| formula | space group | method | result |
|---|---|---|---|
| Ba4Pd2PtO10 (barium palladium platinum oxide) | P21/c | r2SCAN meta-GGA | d_NN(Pd–O) 1.97 Å; d_NN(Pt–O) 2.02 Å; d_NN(Ba–O) 2.53 Å |
| Ca2MgNi3As4 | P-4m2 | r2SCAN meta-GGA | d_NN(Ni–As) 2.37 Å; d_NN(Mg–As) 2.57 Å; d_NN(Ca–As) 3.14 Å |
| Ba2PaAmO6 (barium protactinium americium oxide) | R-3m | r2SCAN meta-GGA | d_NN(Pa–O) 2.17 Å; d_NN(Am–O) 2.30 Å; d_NN(Ba–O) 2.94 Å |
| MgZr2Zn2 | Cmmm | r2SCAN meta-GGA | shortest Zn–Zn distance 2.51 Å; d_NN(Mg–Zn) 2.76 Å; d_NN(Zr–Zn) 2.86 Å |
| CdLaOP | R-3m | r2SCAN meta-GGA | d_NN(La–O) 2.34 Å; d_NN(Cd–P) 2.57 Å |
| Cu2GaSe3 (copper gallium selenide) | Cc | r2SCAN meta-GGA | d_NN(Cu–Se) 2.37 Å; d_NN(Ga–Se) 2.40 Å |
| K3PdIn2O6 | C2/m | r2SCAN meta-GGA | d_NN(Pd–O) 2.09 Å; d_NN(In–O) 2.17 Å; d_NN(K–O) 2.62 Å |
| Sr2YRh4Sb3 (strontium yttrium rhodium antimonide) | P-4m2 | r2SCAN meta-GGA | d_NN(Rh–Sb) 2.59 Å; d_NN(Y–Rh) 2.76 Å; d_NN(Sr–Sb) 3.38 Å |
| CH3Cl | Cmc21 | r²SCAN+rVV10 | d_NN(C–H) 1.09 Å; d_NN(C–Cl) 1.80 Å |
| La2MnScS5 | Cmc21 | r2SCAN meta-GGA | d_NN(Mn–S) 2.32 Å; d_NN(Sc–S) 2.58 Å; d_NN(La–S) 2.92 Å |
| RbNiP (rubidium nickel phosphide) | P4/nmm | r²SCAN+rVV10 | d_NN(Ni–P) 2.22 Å; d_NN(Rb–P) 3.39 Å |
| Br6Cs2HgS | I4/mmm | r²SCAN+rVV10 | d_NN(Hg–Br) 2.49 Å; d_NN(S–Br) 2.49 Å; d_NN(Cs–Br) 3.91 Å |